Simulation summary

Task: estimate the AM05 result for TaAs [I41md] (+1% [001] uniaxial strain).
Answer: energy difference ΔE with respect to the unstrained lattice 1.015 meV per atom and uniaxial stress σ (positive in tension) 1.784 GPa

Q: What does PET-MAD-S 1.6 (machine-learned potential) give for Al3CuNbTa [R3m] (-1% [1-100] uniaxial strain) (remark: without LO-TO splitting)?
A: The ω_max(Γ) is 553 1/cm.

Q: What does PBEsol give for Zn3AuBa [I4mm]?
A: The K_0 is 59 GPa.

Task: estimate the PBEsol+SOC result for Ru2C [Pnnm] (constrained to the Co2C lattice).
Answer: density of states N(E) averaged over approximately E_F ± 0.2 eV 0.802 states/eV per atom

Q: What does optB88-vdW give for Ca3Sb2S4Te2 [R-3m]?
A: The atomic volume is 26.5 Å³/atom.

Task: estimate the PBEsol result for MgCuZn2Se4 [I-42m].
Answer: atomic volume 22.6 Å³/atom

Task: estimate the LDA result for BaO2 [Immm].
Answer: mean electronic dielectric constant ε_∞ 3.619 and orientationally averaged refractive index in the long-wavelength limit 1.902
As measured, BaO2 (I4/mmm) has a refractive index of 1.85 (at 589 nm, greatest principal value).

Task: estimate the PET-OMat-S (machine-learned potential) result for RhNi3Zn4 [P4/mmm] (remark: without LO-TO splitting).
Answer: ω_max(Γ) 262 1/cm